Calculated properties

Q: What does rev-vdW-DF2 give for Ge-for-Se substitution in a freestanding 2H-phase WSe2 monolayer (remark: a lower bound, as the guest's own compounds aren't counted; not checked against measurements)?
A: The formation energy of the neutral defect under W-rich conditions, with μ_Ge referenced to diamond-structure Ge is 2.30 eV and the formation energy of the neutral defect under Se-rich conditions, with μ_Ge referenced to diamond-structure Ge is 3.04 eV.

Q: What does LDA on r²SCAN geometries give for slip along [0001] on the (10-10) plane of indium monophosphide [P63mc] (glide plane in the 2.41 Å interlayer gap) (remark: not checked against measurements; the true top may lie between two points)?
A: The unstable stacking energy, atoms relaxed only perpendicular to the fault plane is 1390 mJ/m².